First-principles data

[LDA] AuCu2Zn (I-4m2): E_f = -0.13 eV per atom
[r2SCAN+rVV10] AgTeF₆ (Fm-3m), under biaxial strain of +0.8% in the (111) plane: density of states N(E) averaged over approximately EF ± 0.2 eV = 0.174 states/eV per atom
[HSE06] CoZnSi (P21/m): density of states N(E) averaged over approximately EF ± 0.2 eV = 0.302 states/eV per atom
[MACE-MPA-0 (machine-learned potential)] HfTiMnIr (P4mm): E_f = -0.64 eV per atom
[BEEF-vdW] Pb2Sb2O4BrCl (Amm2), -1.6% uniaxial strain along [001]: volume = 20.4 Å³/atom
[optB86b-vdW] Pt₃CuAl₂ (P4/mmm): volume = 14.2 Å³/atom
[PET-OMat-S (machine-learned potential)] BaIn4GeSi2 (P4/mmm) (remark: doubtful: it relaxed to a cell whose proportions differ from the given one's by over 8%): shear modulus (VRH average) = 6.93 GPa, E_VRH = 19.47 GPa, C11 = 42.03 GPa, C12 = 26.95 GPa, C13 = 31.63 GPa, C33 = 44.62 GPa
[evGW0@r2SCAN] Rb₂ZnO₂ (Ibam): calculated minimum direct band gap = 4.190 eV
[r2SCAN+rVV10] SnCdSe₂ (P6₃mc), same cell size and shape as SnZnSe₂ (remark: without LO-TO splitting): ω_max(Γ) = 227 cm⁻¹
[M08-SO] CsRbK4Te2H2 (I4/mmm), -3% uniaxial strain along [110]: calculated bandgap energy = 4.65 eV
[rVV10] ScGe₂BiSe₅ (P3m1): lowest optical-branch frequency at the BZ center (negative for an imaginary mode) = 27.50 cm⁻¹
[AM05] KIn3F4 (Pm): electron band mass = 0.53 m_0